* bare silicon (001) surface with a 2×1 reconstruction, band of the antisymmetric Ge-H stretch of GeH3 bonded to Si (2 modes per cell) at the reacting site after the step GeH4(g) → GeH3* + H* (at the two atoms of one dimer (bare Si and bare Si)), cell area 2.4 nm²: rev-vdW-DF2 (remark: the product may have lower forms) mean bond length ⟨r⟩ of the stretching bonds 1.542 angstrom
* α-cristobalite SiO2(101) slab bearing 4.9 single silanols (≡Si-OH) per square nanometer of surface, band of the antisymmetric Si-O stretch of O bonded to two Si (one mode per cell) at the reacting site after the step O-H* + SiH2I2 → O-SiH2I* + HI, cell area 1.6 nm²: rev-vdW-DF2 (remark: the product may have lower forms) mean bond length ⟨r⟩ of the stretching bonds 1.624 angstrom
* β-Si3N4(0001) with surface densities of 6.0 nm⁻² for NH2 and 6.0 nm⁻² for NH, band of the symmetric N-H stretch of NH2 bonded to Si (one mode per cell) at the reacting site before the step N-MoF5* + NH3 → N-MoF4(NH2)* + HF (earlier: MoF6 binds at N-H and loses F as HF; one surface proton had also moved), cell area 1.5 nm²: rev-vdW-DF2 mean bond length ⟨r⟩ of the stretching bonds 1.021 angstrom